With DFT (r2SCAN), we obtain for Sn₃CGe₂ (Imm2, no. 44) (at 6 GPa) a density of states within about 0.2 eV of the Fermi level of 0.060 states/eV per atom.

With DFT (r2SCAN), we obtain for V2MoSn (Ama2) (+1.5% biaxial strain in the (010) plane, other dimensions held) (remark: doubtful: the average over energy may be far from the value at the Fermi level itself, and can even change the other way) a density of states within about 0.2 eV of the Fermi level of 0.534 states/eV per atom.

Calculations on In3Sb2As (I4/mmm) with r2SCAN+D3(BJ) yield a density of states within about 0.2 eV of the Fermi level of 0.543 states/eV per atom.

With hybrid DFT (HSE06), we obtain for Sn₂MgSb₂ (R3̄m, no. 166) a density of states within about 0.2 eV of the Fermi level of 0.257 states/eV per atom.